Simulation summary

## monoclinic HfO2 in P21/c, Al on Hf's site
hybrid DFT (HSE06) results
remark: the host may rearrange around Al_Hf(+1); shallow levels aren't counted
q_max (most positive stable charge): 1 e

## Na2H4TeO6 in C2/c
r²SCAN+rVV10 results
computed min. direct gap: 3.72 eV
computed band-gap energy (incl. SOC): 3.70 eV

## BaAs2O6 in C2/c, chromium-on-arsenic substitution, at (0, 0.69, 0.25) on a 4e lattice site
hybrid DFT (HSE06) results
(+/0) CTL above the VBM: 1.20 eV
(+/0) CTL below the CBM: 3.80 eV
(0/−) CTL above the VBM: 2.92 eV
(0/−) CTL below the CBM: 2.08 eV
(−/2−) CTL above the VBM: 3.46 eV
(−/2−) CTL below the CBM: 1.54 eV

## BiFe(SeO3)3 in P212121, (001) surface, ending in Se over O
r²SCAN+U results
unoccupied surface-state position below the conduction band edge: 0.18 eV
scalar surface stress ½ Tr f (positive if tensile): -0.1 N/m

## SrSnO3 in Cmcm, lithium-on-strontium substitution, under the most favorable growth conditions for the defect
r²SCAN with HSE06 band edges results
remark: further charges may be stable
energy of defect formation with the Fermi level at the gap centre: 0.81 eV

## stannite Cu2CdSnSe4 in I-42m, N on Se's site, in the growth that favours it most
r²SCAN with HSE06 band edges results
formation energy E_f of the defect with charge 0 for a Fermi level at the top of the valence band: 3.30 eV
formation energy E_f of the defect with charge -1 for a Fermi level at the top of the valence band: 3.33 eV

## γ-BiB3O6, boron vacancy defect, at (0.32, 0.66, 0.79) on a 4e lattice site
r²SCAN with HSE06 band edges results
N_unpaired (q = +3): 0.00
N_unpaired (q = +1): 0.00
N_unpaired (q = 0): 1
N_unpaired (q = -1): 0.00
N_unpaired (q = -3): 0.00

## CuCrHfS4 (0 1 1) surface in Imma, terminated by a half-occupied layer of Cr over Cu, from the bulk band edges
DFT (r2SCAN) results
ionization potential (IP): 4.86 eV

## ZnTe in P63mc, Te vacancy, site 2b at 1/3 2/3 0.84, in the growth that favours it most
r²SCAN+rVV10 with HSE06 band edges results
remark: further charges may be stable
energy of defect formation with the Fermi level at the gap centre: 2.38 eV

## spinel MgIn2O4 in Fd-3m, (110) surface, ending in half a plane of InO2 over MgInO2, from the bulk band edges
hybrid DFT (HSE06) results
ionization potential (IP): 7.64 eV

## DyZn2 in Imma, neutral dysprosium vacancy defect, dysprosium chemical potential at its upper limit
DFT (r2SCAN) results
formation energy without structural relaxation: 3.18 eV

## Cd2Si2AsP3 in C2, phosphorus vacancy defect, 4c site (0.25, 0.24, 0.3)
r²SCAN with HSE06 band edges results
remark: further charges may be stable
300 K emission peak width (FWHM) for capture of a VBM hole by the -1 charge state: 0.22 eV

## K6Co2O5 (1 1 0) surface in P4_2/mnm, terminated by K over K6Co2O6, from the bulk band edges
hybrid DFT (HSE06) results
electron affinity (EA): -0.15 eV

## half-Heusler NiZnSb, dilute Sn impurity
DFT (r2SCAN) results
remark: it replaces Sb; with a chemical potential of -0.22 eV for the replaced atom
enthalpy of dissolution of the solute from its elemental form: 0.00 eV

## Sc3GaN (1 1 1) surface in Pm-3m, terminated by Sc3Ga over N and, on the other side, terminated by N over Sc3Ga
DFT (r2SCAN) results
averaged surface energy E_surf: 1.98 J/m2
isotropic part of the mean tensile surface stress: 0.6 N/m

## TaRu3 in R-3m, (01-12) surface, ending in 2 Ru over TaRu and 2 Ru
DFT (r2SCAN) results
work function φ: 4.67 eV

## NiO (1 1 0) surface in Fm-3m, terminated by NiO over NiO, from the bulk band edges
hybrid DFT (HSE06) results
electron affinity (EA): 1.67 eV
experiment: NiO (Fm-3m): electron affinity 1.8 eV

## Cs2NaC6N9 (11-20) surface in P6_3/m, terminated by N over N, 4 C (out of C4N4), 4 N (out of C4N4) and N
DFT (r2SCAN) results
filled surface-state level above Ev: 0.66 eV
scalar surface stress ½ Tr f (positive if tensile): -0.1 N/m

## TbSF in P4/nmm, magnesium-on-terbium substitution
r²SCAN with HSE06 band edges results
remark: further charges may be stable
ZPL position for electron capture by a center of charge 0: 1.73 eV
E_rel (e⁻ capture at q = 0): 0.78 eV
mean phonon energy ħω for electron capture at q = 0: 25 meV
Huang–Rhys factor S (lower bound, electron capture, q = 0): 31.5
classical electron capture barrier for charge state 0: 0.29 eV
PL peak position for radiative electron capture by the 0 charge state: 0.95 eV

## K2AgBi (1 1 0) surface in Cmcm, terminated by K over Bi, from the bulk band edges
r²SCAN+rVV10 results
electron affinity (EA): 1.46 eV

## Ba3Ir(CN)3 in P6_3/m, phosphorus-on-nitrogen substitution, under the most favorable growth conditions for the defect
r²SCAN with HSE06 band edges results
formation energy E_f of the defect with charge 0 for a Fermi level at the top of the valence band: 1.84 eV
formation energy E_f of the defect with charge -1 for a Fermi level at the top of the valence band: 3.02 eV
formation energy E_f of the defect with charge -2 for a Fermi level at the top of the valence band: 4.82 eV

## Hg2P2O7·2H2O in P-1, N on O's site, site 2i at 0.12 0.17 0.56, in equilibrium with the phases into which the crystal would decompose
r²SCAN with HSE06 band edges results
formation energy E_f of the defect with charge +1 for a Fermi level at the top of the valence band: 1.70 eV
formation energy E_f of the defect with charge -1 for a Fermi level at the top of the valence band: 5.61 eV

## 1T-SnSe2 in P-3m1, (0001) surface, ending in Se over Sn, from the bulk band edges
hybrid DFT (HSE06) results
ionization potential (IP): 6.49 eV

## MnAl2O4 spinel in Fd-3m, (110) surface, ending in half a plane of Al over O, from the bulk band edges
hybrid DFT (HSE06) results
electron affinity (EA): 1.76 eV